When F_O (3-fold site) in TiHf3O8 (No. 215) (substituted fraction x = 1/16) is calculated with WC, the calculated largest E_g near the Fermi energy is 3.579 eV and the calculated highest occupied to lowest unoccupied eigenvalue gap is 0.000 eV.
We ran r2SCAN on a (1 0 0)-oriented Pt4V surface (No. 87) (film thickness 9.2 Å) and found that its workfunction is 5.13 eV.
When VTi10Sb5 (No. 5) is calculated with r2SCAN+SOC, the D(E) averaged from about 0.4 eV below to about 0.4 eV above E_F is 0.897 states/eV per atom.
We ran HSE06 on Sr2AlBiO6 (I4/m) and found that its calculated minimum direct energy gap is 2.486 eV.
When a (110) thin film of AlIrRuTi (about 11 Å thick, with thallium in place of the outermost aluminum) is calculated with PBEsol, the D(E) averaged from about 0.2 eV below to about 0.2 eV above E_F is 0.590 states/eV per atom.
When Rb_Cs in elpasolite CeNaCs2Cl6 (substituted fraction x = 1/8) is calculated with r2SCAN0, the calculated highest occupied to lowest unoccupied eigenvalue gap is 5.987 eV, the total spin moment per cell is 4 Bohr magnetons and the highest spin moment of any atom is 0.984 Bohr magnetons.
When Cu2CoSiO5 (C2/m) is calculated with r2SCAN+rVV10, the highest spin moment of any atom is 2.650 Bohr magnetons.
We ran HSE06 on Si substituting for W in SrWO4 (C2/c) (1 in 4) and found that its calculated largest E_g near the Fermi energy is 3.684 eV, its calculated highest occupied to lowest unoccupied eigenvalue gap is 2.055 eV, its total spin moment per cell is 2 Bohr magnetons and its highest spin moment of any atom is 0.614 Bohr magnetons.
We ran r2SCAN on GaPt2Sc2 (No. 71) and found that its average volume per atom is 18.1 Å^3/atom.
When the (0 0 1) facet of rhenium ditelluride (ReTe2) (No. 205) (film thickness 9.8 Å) is calculated with r2SCAN, the calculated band gap is 0.00 eV.
We ran PBEsol on Re_Hf in OII-hafnia (substituted fraction x = 1/8) and found that its energy of substitution is 8.46 eV.
When a (10-10)-oriented Al3NiPt2Hf3 surface (No. 189) (film thickness 12.2 Å) is calculated with optPBE-vdW, the calculated band gap is 0.00 eV.
When Li_Ag (site 2 of 5) in CuAg (No. 99) (substituted fraction x = 1/20) is calculated with SOGGA, the D(E) averaged from about 0.4 eV below to about 0.4 eV above E_F is 0.282 states/eV per atom.
When FeCo3Pd3 (Imm2) is calculated with PET-OMat-S (machine-learned potential), the frequency of the lowest Γ-point optical mode (negative values denote imaginary frequencies) is 66.76 cm^-1.
We ran MACE-MPA-0 (machine-learned potential) on Sc substituting for Ta (next to 12 Co, 3 Ta and 1 W) in Ta2WMoCo8 (P3m1) (1 in 6) and found that its energy of substitution is -0.01 eV.
We ran AM05 on neutral V_Mn in Al2Mn2YC (No. 123) (simulation box of 24 atoms) and found that its D(E) averaged from about 0.4 eV below to about 0.4 eV above E_F is 0.613 states/eV per atom, its near-E_F spin polarization is -24.65 %, its total spin moment per cell is 7.56 Bohr magnetons and its highest spin moment of any atom is 1.876 Bohr magnetons.